Calculated properties

reaction Ru(dmbd)(CO)* → Ru(dmbd)* + CO* on Ru(10-15), dmbd: 2,3-dimethylbutadiene / rev-vdW-DF2 (remark: this method missed its lab check) / energy barrier for the surface reaction from the adsorbed initial state 0.27 eV
solution-phase reaction H<sub>2</sub>O + GeH<sub>2</sub>(OH)(SnH<sub>3</sub>) → GeH<sub>2</sub>(OH)<sub>2</sub> + SnH<sub>4</sub> (solvent: water), pure water as a continuum only, non-dissociated solutes at 1 mol/L / r2SCAN-D4/SMD//B3LYP-D4 (remark: checked against only a few measurements) / change in Gibbs energy on reaction at 25 °C -7.0 kJ mol⁻¹
solid Ca(diglyme)(C2H12B2N)2 (C2H12B2N has SMILES [BH3-][N+]([BH3-])(C)C), molecular crystal, space group Pnma, 4 formula units per primitive cell / r2SCAN+rVV10//rev-vdW-DF2 (remark: the same calculation in rev-vdW-DF2 missed its lab check on differences between like compounds) / E<sub>sub</sub> (no ZPE or thermal corrections) 145.5 kJ mol⁻¹ / enthalpy of sublimation at 298 K, estimated as the static sublimation energy minus 2RT 140.5 kJ mol⁻¹
cluster of 4 Ir atoms on α-cristobalite SiO<sub>2</sub>(101) terminated by 2.4 OSi(CH3)3 and 2.4 OH groups per square nanometer / r2SCAN+rVV10 (remark: this method missed its lab check; reactions weren't searched for, so a lower one may exist) / energy difference E(surface bonds broken) − E(lowest intact form) -1.35 eV
the hcp Ru(0001) / L12 Al3Lu(111) junction, listed from the bottom up, matched at 13:3 surface cells, strained by up to 2.3%, each crystal's close-packed rows turned from the last one's by 16° / LAK + Landauer transport (remark: the same calculation in r2SCAN missed its lab check on sharp joins of pure metals; an idealized interface) / area-specific resistance 1.59 fΩ m² / mean electron reflection probability for incidence from the lower Ru 78.7 % / averaged electron reflection probability from the overlying Al<sub>3</sub>Lu side 34.5 % / Landauer conductance per unit area 0.3564 ×10¹⁵ S/m²
yttrium-doped tetragonal HfO<sub>2</sub> (space group P42/nmc) with Y on 18.8% of its cation sites and compensating vacancies on 4.69% of its O sites, zero external stress, random alloy modelled by one Hf<sub>26</sub>Y<sub>6</sub>O<sub>61</sub> SQS / DFT-r2SCAN (remark: the same calculation in r2SCAN+rVV10 missed its lab check; the polar phase is strongly distorted; the tetragonal cell is distorted, and is tetragonal only on average; nearer to cubic than to tetragonal) / ΔE vs. Pca2_1 -47.5 meV per formula unit
oxygen vacancy complexed with NH in the vicinity of the SiO<sub>2</sub>/InGaZnO<sub>4</sub> interface (both amorphous, model 2), depth in a-InGaZnO<sub>4</sub> = 1.2 Å, relative to interface 1 / DFT-HSE06 (remark: one site in one model; the glass itself may hold the carrier; this method missed its lab check) / thermodynamic transition level ε(+1/0) relative to the valence band maximum of amorphous InGaZnO<sub>4</sub> 0.46 eV
RuAl(110) surface carrying 12.0 adsorbed chlorine atoms per nm², with no adsorbates beforehand, simulation cell with a 1.00 nm² cross-section parallel to the surface / r2SCAN+rVV10 (remark: a rebuilt layer, which a real surface needn't reach; from a provisional projection; r2SCAN+rVV10's magnetism here may be an artefact) / mean ICOHP of the intact Ru–Al back bonds before modification, for surface Ru bonded to 1 Cl of the added atoms -1.92 eV / ICOHP_avg,after of retained Ru–Al back bonds for surface Ru coordinated by 1 added Cl -1.78 eV
amorphous In-Ga-Zn oxide (In:Ga:Zn = 2:1:2), Zn atom (with a share of the trapped electrons; neighbours O at 1.96, 1.99 and 2.08 Å; nearest metal Zn at 2.46 Å; 2.44 Å from the defect) at interstitial H (charge -1; as a hydroxyl; nearest metals Ga at 2.4 Å, Zn at 2.4 Å, Zn at 2.6 Å, Zn at 2.7 Å and Zn at 2.9 Å) / HSE06 on r2SCAN geometries (remark: such values missed their lab check; a learned potential made the glass; metals trap two of the electrons, and in HSE06 such forms are almost never as stable as charge +1; includes a lasting rearrangement of the glass) / zinc-67 quadrupolar coupling C_Q 25.1 MHz / η (EFG) 0.05
clean Si(001)-(2×1) surface with rebonded SB step edges, reaction SiH3CH3(g) → SiH2CH3* + H* (dissociative adsorption) at two neighbouring rebonded atoms at a step's foot (bare Si and bare Si), cell cross-section 4.73 nm² parallel to the surface / rev-vdW-DF2//r2SCAN+rVV10 (remark: r2SCAN+rVV10 missed its lab check on barriers; other bonds change too; the steps were kept buckled, though a level form with spins is lower in some methods) / activation barrier relative to the adsorbed state 0.30 eV
clean m-HfO<sub>2</sub>(-111), reaction Hf* + TiF4(g) → [1 Ti in Hf's place]* + HfF4(g) at a top Hf atom (originally bonded to 6 O), simulation cell with a 1.31 nm² cross-section parallel to the surface / ωB97M-V//r2SCAN+rVV10 (remark: not checked against measurements) / ΔE<sub>conv</sub> 0.96 eV
Al<sub>2</sub>O<sub>3</sub> in R-3c, rhombohedral, corundum-type, uniaxial strain ⊥ (10-10), laterally clamped / RPBE (remark: not checked against measurements) / σ<sub>ideal</sub> (uniaxial strain, first true-stress peak) 30.0 GPa / engineering strain at the peak of the tensile stress–strain curve 12 %
low-density a-InGaZnO<sub>4</sub> (ρ = 5.53 g/cm³), O atom (bonded to 1 In and 2 Ga; 3.75 Å from the defect) at interstitial H (charge -1; as H on metal; nearest metals In at 1.9 Å, In at 2.0 Å, In at 3.6 Å, In at 3.7 Å and In at 3.7 Å) / DFT-r2SCAN (remark: such values missed their lab check; a learned potential made the glass; usually not the lowest form at this charge) / ¹⁷O C_Q 5.37 MHz / η (EFG) 0.46
rutile TiO<sub>2</sub> with 1 Ti replaced by Si in a supercell of 8 formula units, film with +2% biaxial strain in the (001) plane, C2 symmetry, ideal rutile frame with a ≤ b / r2SCAN+rVV10 (remark: this method missed its lab check; functionals disagree on how polar it is; the cell is polar, so this may be a frozen ferroelectric's response; r2SCAN+rVV10 missed a lab check of how strain shifts anatase's soft mode; undoped rutile TiO2 comes out much too soft) / soft-mode frequency ω<sub>s</sub> in the a direction 91 cm-1 / soft-mode frequency ω<sub>s</sub> in the b direction 91 cm-1 / frequency of the c-polarised soft phonon 142 cm-1 / relative contribution of the soft mode to the lattice dielectric constant along a 0.11 / soft-mode share of the b-axis lattice permittivity 0.11 / Δε<sub>soft</sub>/ε<sub>ion</sub> along c 0.24
an isolated pair of neutral Cl and Cu atoms, lowest electronic state found, head-on collision, by centre-of-mass energy / scalar-relativistic LDA (remark: not checked against measurements) / distance of closest approach r<sub>0</sub> at E = 1 eV 1.488 Å / distance of closest approach r<sub>0</sub> at E = 3 eV 1.435 Å / distance of closest approach r<sub>0</sub> at E = 10 eV 1.311 Å / distance of closest approach r<sub>0</sub> at E = 30 eV 1.129 Å / distance of closest approach r<sub>0</sub> at E = 100 eV 0.889 Å / distance of closest approach r<sub>0</sub> at E = 300 eV 0.689 Å
amorphous In-Ga-Zn-O (In:Ga:Zn = 1:1:4), O atom (bonded to 2 Ga and 1 Zn; 3.82 Å from the defect) (the higher in coupling of 2 such) at interstitial H (charge +1; as a hydroxyl; nearest metals Zn at 2.3 Å, Zn at 2.5 Å, Zn at 2.5 Å, In at 2.6 Å and Ga at 2.7 Å) / LAK on r2SCAN geometries (remark: such values missed their lab check; a learned potential made the glass) / ¹⁷O C_Q 4.53 MHz
MeCHO adsorbed on W(110), with half a layer of O in threefold hollows (2×1), adsorbed without dissociation, 0.88/nm² / rev-vdW-DF2 (remark: not checked against measurements) / electronic adsorption energy ΔE<sub>ads</sub>, exothermic negative -1.52 eV
otherwise H-saturated Ge(110) surface, band of the bend of GeH bonded to three Ge (4 modes per cell) at the reacting site before the step GeH3* → GeH* + H2(g) (at two bonded surface atoms (Ge-GeH3 and Ge-H)), cell covering 1.4 square nanometres / rev-vdW-DF2 / ω<sub>harm</sub> (intensity-weighted mean) 537 cm-1
Sb-doped SiGe (F-43m, 6.25% of Ge sites substituted, 1.5×10²¹ cm⁻³), neutral dopants arranged periodically in an ordered alloy, fixed undoped r2SCAN cell, without spin-orbit interaction / HSE06 on r2SCAN geometries (remark: not checked against measurements) / n/N<sub>D</sub> 1 / calculated E<sub>g</sub> (undoped host) 1.091 eV
bixbyite In<sub>2</sub>O<sub>3</sub> in Ia-3, cubic, Mg<sub>In</sub>-Si<sub>In</sub> pair, charge 0, on the In site with 6 O at 2.13 to 2.23 Å, atom: O with 1 Si at 1.66 Å and 2 In at 2.36 Å, 1.7 Å from the defect / PBEsol ΔSCF on r2SCAN geometries (remark: such values missed their lab check) / change in oxygen 1s binding energy from its perfect-crystal value 0.15 eV
amorphous Si3N4 with 4.3 NH2 and 4.3 NH per nm², reaction Mo(CO)6 → MoC6O6(NH2)* (in which the surface's Si-N bond parts, with what it took from the surface in brackets) at a full inhibitor layer of butanoic acid (bound by nPrCOOH + NH2* → C4H7O2* + NH3; 4.3 per nm²), less one molecule per cell,, 1.16 nm² cell, gas at 10 Pa / transition-state theory on rev-vdW-DF2//r2SCAN+rVV10 (remark: not checked against measurements; its edge-sharing tetrahedra may be unusually reactive; one patch of a glass that a learned potential made; the slab has a lower form; with estimated vibrations) / decadic logarithm of the rate coefficient in s⁻¹ for reaction out of the adsorbed state at 250 °C -5.4
Si-terminated MnP-type IrSi(100) with a flat, clean surface, cut with its top layer 0.76 Å above the next (Si) layer, primitive surface cell / DFT-r2SCAN / first interlayer spacing relaxation (negative if contracted) 18.9 %
gaseous TaCl(OMe), name: chloro(methoxo)tantalum / ωB97M-V//ωB97X-D3(BJ) (remark: not checked against measurements; a ground state's spin is unsure) / vertical electron detachment energy of the anion 1.26 eV
HfSiO4 in I41/amd, F on O's site, charge 0, spin 1/2, about Cs symmetry, nucleus: Hf with 8 O at 2.11 to 2.26 Å, 4.82 Å from the atom with the most spin / DFT-HSE06 (remark: this charge is never the stable one; the isotropic part lacks core polarization) / ¹⁷⁷Hf principal hyperfine coupling constant (smallest in magnitude) 16.8 MHz / ¹⁷⁷Hf HFC principal value A<sub>ii</sub> (second largest in magnitude) 17.0 MHz / hafnium-177 hyperfine interaction tensor eigenvalue farthest from zero 20.6 MHz